DFT results

* zinc oxide (ZnO) [P42/mnm, #136], (100) surface plane, 11.1 Å slab: HSE06@PBE ionization energy 7.22 eV [experimental value: ZnO (P63mc): ionisation energy = 7.82 eV (photothreshold)]